First-principles data

Cu2SiTe3 (No. 9), (010) face, terminated by half a plane of Cu2Te2 over CuSiTe2
functional: r2SCAN+rVV10
outer atoms move out from slab middle (Te): 0.29 Å
outer atoms move out from slab middle (Cu): -0.72 Å

HoSe2 (No. 129), (100) face, terminated by HoSe2 over HoSe2
functional: r²SCAN
outer atoms move out from slab middle (Ho): -0.31 Å

alpha-boron suboxide, (01-12) face, terminated by B over 2 B
functional: r²SCAN
outer atoms move out from slab middle (B): -0.13 Å

CrN (chromium nitride) (No. 71), (101) face, terminated by N over Cr
functional: r²SCAN
outer atoms move out from slab middle (N): -0.26 Å

Mg4CN4 (No. 62), (001) face, terminated by Mg over N
functional: r²SCAN
outer atoms move out from slab middle (Mg): -0.12 Å

Sb2S3 (C2/m), (20-1) surface, ending in Sb over Sb and S
functional: r2SCAN+rVV10
outer atoms move out from slab middle (Sb): -0.21 Å

alpha-MnMoO4-type chromium vanadate (No. 12), (110) face, terminated by O over O and Cr
functional: r2SCAN+U
outer atoms move out from slab middle (O): -0.15 Å

AgAuCl4 (silver tetrachloroaurate) (No. 15), (100) face, terminated by Cl over Cl and AgAu
functional: r2SCAN+rVV10
outer atoms move out from slab middle (Cl): -0.01 Å

ordered Hf0.5Zr0.5O2 (No. 109), (110) face, terminated by 2 O over HfZr
functional: r²SCAN
outer atoms move out from slab middle (O): 0.03 Å

Ta4SrO11 (No. 182), (10-10) face, terminated by 2 O over 2 O and 2 Ta
functional: r²SCAN
outer atoms move out from slab middle (O): 0.28 Å

half-Heusler AuMnSb, (100) face, terminated by half a plane of Au over MnSb
functional: r²SCAN
outer atoms move out from slab middle (Au): -0.92 Å

ZnIr3Ca3 (No. 63), (100) face, terminated by ZnIr3Ca3 over ZnIr3Ca3
functional: r²SCAN
outer atoms move out from slab middle (Ca): 0.05 Å
outer atoms move out from slab middle (Zn): -0.10 Å